Calculated properties

| formula | space group | case | theory | remark | result |
|---|---|---|---|---|---|
| bare Cu(111) | - | surface Cu atom (bonded to 9 Cu, and to C of the adsorbate; 0.1 Å above the adsorbate-free surface's top heavy atom; one of 6 alike) beside the adsorbed product of the step Co(C5H5)(CO)* → Co(C5H5)* + CO* (earlier: CoCp(CO)2 dissociates at its bond to CO), coverage 1.14 per nm² | r²SCAN on r²SCAN+rVV10 geometries | may be in another magnetic state; the product may have lower forms | net Bader charge of the copper atom in the ground state 0.11 e; net Bader charge of the core-ionized copper atom, core-hole charge included 0.57 e; spread of the Cu 2p3/2 initial-state shifts across like atoms (highest minus lowest) 0.10 eV |
| hexagonal niobium disilicide | P6$_{2}$22 | copper in an interstitial position | r²SCAN | - | partial charge on copper from Bader analysis -1.61 e; Cu magnetic moment 0 μB; trace of the relaxation volume tensor 16.3 Å³; nearest Cu–Si separation 2.12 Å; nearest Cu–Nb separation 2.68 Å |